Calculated properties

Calculations on H2S adsorbate on the clean (110) surface of tungsten (coverage 0.88 per nm², intact) with vdW-DF2 (remark: at best metastable, as a reacted form is lower in r2SCAN+rVV10) yield a shortest bond from adsorbate S to surface W of 2.56 angstrom.
Calculations on PhSH adsorbed on bare monoclinic WO3(001) (coverage 0.92 per nm², intact) with r²SCAN+rVV10 yield a shortest bond from adsorbate S to surface W of 2.84 angstrom and a largest-magnitude change in S-C bond length on adsorption (signed) of 0.011 angstrom.